Simulation summary

Compound; Space group; Theory; Result
CsGeB3O7; Pna21; r2SCAN; "highest longitudinal piezoelectric constant e 0.16 C m⁻²; highest longitudinal piezoelectric charge constant d 1.8 pC/N; largest shear piezoelectric modulus d 5.1 pC/N; magnitude of the piezoelectric charge constant under hydrostatic pressure 0.8 pC/N; maximum longitudinal piezoelectric voltage coefficient 38.0 mV m/N; largest electromechanical coupling k_t² 0.5 %"
Mg3SeS2; Cc; r2SCAN; "highest longitudinal piezoelectric constant e 0.32 C m⁻²; highest longitudinal piezoelectric charge constant d 5.4 pC/N; largest shear piezoelectric modulus d 9.3 pC/N; magnitude of the piezoelectric charge constant under hydrostatic pressure 0.0 pC/N; maximum longitudinal piezoelectric voltage coefficient 90.0 mV m/N; largest electromechanical coupling k_t² 1.8 %"
SrCaTi2Ge2O10; P21; r2SCAN; "highest longitudinal piezoelectric constant e 0.60 C m⁻²; magnitude of the piezoelectric charge constant under hydrostatic pressure 0.6 pC/N; largest electromechanical coupling k_t² 0.8 %; largest effective e_31 of a substrate-clamped film 1.82 C m⁻²"
BaSbAsO6; P312; r2SCAN; "highest longitudinal piezoelectric constant e 0.25 C m⁻²; highest longitudinal piezoelectric charge constant d 2.5 pC/N; largest shear piezoelectric modulus d 5.7 pC/N; magnitude of the piezoelectric charge constant under hydrostatic pressure 0.0 pC/N; maximum longitudinal piezoelectric voltage coefficient 25.1 mV m/N; largest electromechanical coupling k_t² 0.3 %"
WN2; P6422; r2SCAN; "highest longitudinal piezoelectric constant e 0.00 C m⁻²; highest longitudinal piezoelectric charge constant d 0.0 pC/N; magnitude of the piezoelectric charge constant under hydrostatic pressure 0.0 pC/N; maximum longitudinal piezoelectric voltage coefficient 0.0 mV m/N; largest electromechanical coupling k_t² 0.0 %; largest squared electromechanical coupling factor for thickness-shear vibration 0.2 %"
BaHgGeSe4; Ama2; r2SCAN+rVV10 and r2SCAN; "highest longitudinal piezoelectric constant e 0.21 C m⁻²; highest longitudinal piezoelectric charge constant d 5.8 pC/N; largest shear piezoelectric modulus d 14.2 pC/N; magnitude of the piezoelectric charge constant under hydrostatic pressure 4.4 pC/N; maximum longitudinal piezoelectric voltage coefficient 52.3 mV m/N; largest electromechanical coupling k_t² 0.7 %"
CaB5O7F3; Cmc21; r2SCAN; "highest longitudinal piezoelectric constant e 0.39 C m⁻²; highest longitudinal piezoelectric charge constant d 5.1 pC/N; largest shear piezoelectric modulus d 4.4 pC/N; magnitude of the piezoelectric charge constant under hydrostatic pressure 5.4 pC/N; maximum longitudinal piezoelectric voltage coefficient 99.4 mV m/N; largest electromechanical coupling k_t² 4.0 %"
ZnS; P3m1; r2SCAN; "highest longitudinal piezoelectric constant e 0.16 C m⁻²; highest longitudinal piezoelectric charge constant d 1.7 pC/N; largest shear piezoelectric modulus d 3.0 pC/N; magnitude of the piezoelectric charge constant under hydrostatic pressure 0.2 pC/N; maximum longitudinal piezoelectric voltage coefficient 21.8 mV m/N; largest electromechanical coupling k_t² 0.2 %"
SrIn(BF4)F2; P1; r2SCAN+rVV10 and r2SCAN; "highest longitudinal piezoelectric constant e 0.54 C m⁻²; magnitude of the piezoelectric charge constant under hydrostatic pressure 17.9 pC/N; largest electromechanical coupling k_t² 11.5 %; largest squared electromechanical coupling factor for thickness-shear vibration 12.5 %; largest effective e_31 of a substrate-clamped film 0.35 C m⁻²; maximum harvesting FOM (e_31,f)²/(ε_0ε_r) 2.2 GPa"
Ba2GeSi3O10; P21; r2SCAN; "highest longitudinal piezoelectric constant e 0.04 C m⁻²; highest longitudinal piezoelectric charge constant d 0.5 pC/N; largest shear piezoelectric modulus d 1.1 pC/N; magnitude of the piezoelectric charge constant under hydrostatic pressure 0.2 pC/N; maximum longitudinal piezoelectric voltage coefficient 8.3 mV m/N; largest electromechanical coupling k_t² 0.0 %"
SnSbBS4; P21; r2SCAN+rVV10 and r2SCAN; "highest longitudinal piezoelectric constant e 0.28 C m⁻²; highest longitudinal piezoelectric charge constant d 10.9 pC/N; largest shear piezoelectric modulus d 23.0 pC/N; magnitude of the piezoelectric charge constant under hydrostatic pressure 12.2 pC/N; maximum longitudinal piezoelectric voltage coefficient 65.1 mV m/N; largest electromechanical coupling k_t² 1.4 %"
Sn(PF6)F; P1; r2SCAN+rVV10 and r2SCAN; "highest longitudinal piezoelectric constant e 0.99 C m⁻²; highest longitudinal piezoelectric charge constant d 37.9 pC/N; largest shear piezoelectric modulus d 50.0 pC/N; magnitude of the piezoelectric charge constant under hydrostatic pressure 27.8 pC/N; maximum longitudinal piezoelectric voltage coefficient 238 mV m/N; largest electromechanical coupling k_t² 19.5 %"
MnV5O12; C2; r2SCAN+U and HSE06; "highest longitudinal piezoelectric constant e 0.34 C m⁻²; highest longitudinal piezoelectric charge constant d 3.7 pC/N; largest shear piezoelectric modulus d 6.3 pC/N; magnitude of the piezoelectric charge constant under hydrostatic pressure 3.0 pC/N; maximum longitudinal piezoelectric voltage coefficient 39.6 mV m/N; largest electromechanical coupling k_t² 1.3 %"
RhSnSbO6; P42nm; r2SCAN; "highest longitudinal piezoelectric constant e 0.08 C m⁻²; highest longitudinal piezoelectric charge constant d 0.3 pC/N; largest shear piezoelectric modulus d 0.4 pC/N; magnitude of the piezoelectric charge constant under hydrostatic pressure 0.1 pC/N; maximum longitudinal piezoelectric voltage coefficient 2.7 mV m/N; largest electromechanical coupling k_t² 0.0 %"
LaAlMoO6; P312; r2SCAN; "highest longitudinal piezoelectric constant e 0.06 C m⁻²; highest longitudinal piezoelectric charge constant d 5.3 pC/N; largest shear piezoelectric modulus d 28.1 pC/N; magnitude of the piezoelectric charge constant under hydrostatic pressure 0.0 pC/N; maximum longitudinal piezoelectric voltage coefficient 19.2 mV m/N; largest electromechanical coupling k_t² 0.0 %"
Nb2FePdSn2; I-42d; r2SCAN; "highest longitudinal piezoelectric constant e 1.91 C m⁻²; highest longitudinal piezoelectric charge constant d 15.0 pC/N; largest shear piezoelectric modulus d 34.5 pC/N; magnitude of the piezoelectric charge constant under hydrostatic pressure 0.0 pC/N; maximum longitudinal piezoelectric voltage coefficient 37.4 mV m/N; largest electromechanical coupling k_t² 4.0 %"